Calculated properties

Er2Ru3Ge5 (space group Ibam), (110) facet, top layer Ge, then 2 Ru and, on the other side, top layer Er, then 2 Ge by DFT (r2SCAN) → averaged surface energy E_surf 1.67 J/m^2, tensile surface stress averaged over both faces and all in-plane directions 2.4 N/m
Cs3LiTi7O16 (space group P1), antisite Ti on the Li sublattice by r2SCAN with HSE06 band edges (remark: further charges may be stable) → luminescence band width at room temperature for capture of a hole by the defect with charge +2 0.68 eV
AgAlSiSe4 (space group I-4), Se vacancy by hybrid DFT (HSE06) → E(+2/0) - E_VBM 0.57 eV, E_CBM - E(+2/0) 2.37 eV, acceptor ionization energy (0/-1) 1.83 eV, E_CBM - E(0/-1) 1.10 eV, E(-1/-2) - E_VBM 2.47 eV, E_CBM - E(-1/-2) 0.46 eV
anatase TiO2, complex of Y substituting for Ti and Mg substituting for Ti by DFT (r2SCAN) → pairing energy for (Mg_{Ti}-Y_{Ti})[-1] from Mg_{Ti}[0] + Y_{Ti}[-1] (energy cost of separating the pair) 0.62 eV, pairing energy for (Mg_{Ti}-Y_{Ti})[-3] from Mg_{Ti}[-2] + Y_{Ti}[-1] (energy cost of separating the pair) -0.19 eV